Computed values

r2SCAN+rVV10 run on MgTl₂Te₂ in Ibam finished: main component V_zz of the EFG tensor at Te = -6.94 ×10²¹ V/m², Te-site field-gradient asymmetry parameter = 0.74
r²SCAN run on Zn₃Ni₂Ca in P6/mmm finished: average Ca Bader charge = 1.37 e, average Ni Bader charge = -0.54 e, average Zn Bader charge = -0.10 e
r²SCAN run on Au₂Th in P6/mmm finished: plasma energy ħω_p = 4.59 eV, root mean square (RMS) electron velocity on the Fermi surface = 5.90 ×10⁵ m/s, ρ·λ = 15.1 ×10⁻¹⁶ Ω m², lowest Drude plasma frequency = 4.45 eV, highest plasma frequency ω_p in any direction = 4.85 eV, ρ × λ (best axis) = 13.7 ×10⁻¹⁶ Ω m²
r2SCAN+U shifted to the HSE06 gap run on YMnGaO5 in Pbam finished: refractive index along the a axis at 589 nm = 2.14, index of refraction along b at a wavelength of 589 nm = 2.29, c-axis refractive index at 589 nm = 2.25
r²SCAN run on IrTiZrHf in Imm2 (remark: metallic, and in good metals electrons carry most of the heat) finished: Pugh's ductility index (B/G) = 2.29, longitudinal sound velocity = 4.42 km s⁻¹, transverse speed of sound = 2.32 km s⁻¹, average sound velocity = 2.59 km s⁻¹, Debye characteristic temperature = 293 K, glass limit of κ_lat = 0.72 W/m-K
r2SCAN+rVV10 run on C₁₁H₁₁Br₂N₂Sb in P2₁/m finished: mean Bader basin volume V_Bader of N = 13.7 Å³, mean Bader basin volume V_Bader of H = 6.2 Å³, mean Bader basin volume V_Bader of C = 10.7 Å³, mean Bader basin volume V_Bader of Sb = 22.7 Å³, mean Bader basin volume V_Bader of Br = 41.6 Å³
r²SCAN run on NaCsGeF₆ in Pbcm finished: nearest-neighbour Ge–F distance = 1.80 Å, nearest-neighbour Na–F distance = 2.21 Å, nearest-neighbour Cs–F distance = 2.99 Å
r²SCAN run on MnCu₂AgS₄ in I4̄2m finished: density of states at the Fermi energy = 0.47 per eV per atom